ruthenium (space group Fm$\bar{3}$m) by PBE+SOC -> DOS near E$_{F}$ (about ±0.4 eV) 1.121 states/eV per atom
HfZrSeSTe2 (space group Pm), 1 + 1 superlattice by r2SCAN -> DOS near E$_{F}$ (about ±0.4 eV) 0.175 states/eV per atom
PtIr (space group P$\bar{6}$m2), 3:3 superlattice by rev-vdW-DF2 -> DOS near E$_{F}$ (about ±0.4 eV) 1.396 states/eV per atom
PtPdGeSi (space group Pm) by PBEsol -> DOS near E$_{F}$ (about ±0.4 eV) 0.271 states/eV per atom
MnNi3Zn4 (space group P4/mmm) by r2SCAN -> DOS near E$_{F}$ (about ±0.4 eV) 0.440 states/eV per atom, spin polarization near the Fermi level -29.39 %, largest atomic spin magnetic moment 3.392 μ_B
NiCoSi$_{2}$Ge$_{2}$ (space group P4/mmm), 2:2 superlattice by PBE -> DOS near E$_{F}$ (about ±0.4 eV) 0.309 states/eV per atom
NiPdSiGe (space group Pm), 1:1 superlattice by SCAN -> DOS near E$_{F}$ (about ±0.4 eV) 0.288 states/eV per atom
NbTaTiHfN$_{4}$ (space group P2), 2:2 superlattice by PBEsol -> DOS near E$_{F}$ (about ±0.4 eV) 0.407 states/eV per atom
PtPdGe2 (space group Pmc21) by LDA -> DOS near E$_{F}$ (about ±0.4 eV) 0.263 states/eV per atom
NaInO (space group P4/mmm) by TPSS -> DOS near E$_{F}$ (about ±0.4 eV) 0.231 states/eV per atom
nickel selenide (space group R3m) by PBEsol -> DOS near E$_{F}$ (about ±0.4 eV) 0.548 states/eV per atom
WMoZr$_{2}$Ge$_{4}$Si$_{4}$ (space group Pmc2$_{1}$), 2:2 superlattice by PBE -> DOS near E$_{F}$ (about ±0.4 eV) 0.380 states/eV per atom
MoTaSe$_{2}$S$_{2}$ (space group P$\bar{6}$m2), 2:2 superlattice by LDA (remark: doubtful) -> DOS near E$_{F}$ (about ±0.4 eV) 0.357 states/eV per atom
GaAlCO (space group R3m), 4:4 superlattice by r2SCAN -> DOS near E$_{F}$ (about ±0.4 eV) 0.074 states/eV per atom
Pt$_{2}$GeSi (space group Pmn2$_{1}$) by revPBE -> DOS near E$_{F}$ (about ±0.4 eV) 0.265 states/eV per atom
NbYBe$_{2}$SiGe (space group P$\bar{3}$m1), 2:2 superlattice by optB88-vdW -> DOS near E$_{F}$ (about ±0.4 eV) 0.248 states/eV per atom
HfTiV2C2N2 (space group P4/mmm), 2 + 2 superlattice by PBE -> DOS near E$_{F}$ (about ±0.4 eV) 0.594 states/eV per atom
V6NiSi (space group P-4m2), 2 + 2 superlattice by LDA -> DOS near E$_{F}$ (about ±0.4 eV) 1.183 states/eV per atom
TaWSe2S2 (space group P3m1), 4 + 4 superlattice by PBE+D3(BJ) -> DOS near E$_{F}$ (about ±0.4 eV) 0.366 states/eV per atom
TaMoN2 (space group P-6m2) by LDA -> DOS near E$_{F}$ (about ±0.4 eV) 0.430 states/eV per atom
Fe2PtPd (space group Pmmm) by revPBE -> DOS near E$_{F}$ (about ±0.4 eV) 0.708 states/eV per atom, spin polarization near the Fermi level -46.91 %, largest atomic spin magnetic moment 2.928 μ_B
LaYNi2C4 (space group Pmm2), 1 + 1 superlattice by PBEsol -> DOS near E$_{F}$ (about ±0.4 eV) 0.382 states/eV per atom
WNbS$_{3}$Te (space group P3m1), 2:2 superlattice by LDA (remark: doubtful) -> DOS near E$_{F}$ (about ±0.4 eV) 0.453 states/eV per atom
MoGeSi (space group I4mm) by LDA -> DOS near E$_{F}$ (about ±0.4 eV) 0.187 states/eV per atom
K2TlInO2Se2 (space group Pmm2), 1 + 1 superlattice by PBE+D3(BJ) -> DOS near E$_{F}$ (about ±0.4 eV) 0.204 states/eV per atom
IrPd (space group P$\bar{6}$m2), 3:3 superlattice by MS2 -> DOS near E$_{F}$ (about ±0.4 eV) 1.484 states/eV per atom
WCo2Al (space group P4/mmm) by PBEsol -> DOS near E$_{F}$ (about ±0.4 eV) 1.044 states/eV per atom
HfNb$_{2}$CN$_{2}$ (space group I4/mmm) by rSCAN -> DOS near E$_{F}$ (about ±0.4 eV) 0.417 states/eV per atom
GaInSb$_{2}$ (space group C222) by PBEsol -> DOS near E$_{F}$ (about ±0.4 eV) 0.394 states/eV per atom
TiSiGe2 (space group P-4m2), 3 + 3 superlattice by LDA -> DOS near E$_{F}$ (about ±0.4 eV) 0.466 states/eV per atom
SnPdAg$_{2}$ (space group Pmn2$_{1}$) by PBEsol -> DOS near E$_{F}$ (about ±0.4 eV) 0.352 states/eV per atom
NaLi$_{2}$Si (space group I4/mmm) by PBE+D3 -> DOS near E$_{F}$ (about ±0.4 eV) 0.453 states/eV per atom